First-principles data

compound; symmetry; case; method; result
Ga8Pd6Mg; -; slab model of the (10-11) surface, around 12 Å in thickness, indices relative to the ordered structure's axes, outermost Ga exchanged for Al; HSE; WF 4.41 eV
tetragonal Ga2SiTe; I-42d; -; r²SCAN; cell volume per atom 25.8 A^3/atom